{"compound": "amorphous InGaZnO4 generated with a cooling rate of 270 K/ps", "system": "In atom (bonded to 6 O at 2.08 to 2.33 Å), defect-free, melt-quenched sample 6", "method": "r2SCAN", "remark": "such values missed their lab check, which had only other elements; a learned potential made the glass", "quadrupole coupling constant C_Q of ¹¹⁵In [MHz]": 147, "asymmetry parameter η of the electric field gradient tensor": 0.86}
{"compound": "a-In–Ga–Zn–O with cation ratio In:Ga:Zn = 2:1:1", "system": "In atom (bonded to 5 O; 3.97 Å from the defect) at an O vacancy holding one H (charge -1; as H on metal; the missing O was bonded to 1 In, 1 Ga and 2 Zn; nearest metals In at 1.8 Å, Zn at 2.0 Å, Zn at 2.3 Å, Ga at 2.7 Å and Ga at 3.5 Å)", "method": "LAK on r2SCAN geometries", "remark": "such values missed their lab check, which had only other elements; a learned potential made the glass; it may ionize in a larger cell; metals trap two of the electrons, and in HSE06 such forms are almost never as stable as charge +1", "quadrupole coupling constant C_Q of ¹¹⁵In [MHz]": -282}
{"compound": "amorphous In2O3", "system": "In atom (bonded to 6 O at 2.07 to 2.28 Å), defect-free, melt-quenched sample 4", "method": "r2SCAN with semicore states", "remark": "such values missed their lab check, which had only other elements; a learned potential made the glass", "quadrupole coupling constant C_Q of ¹¹⁵In [MHz]": -196}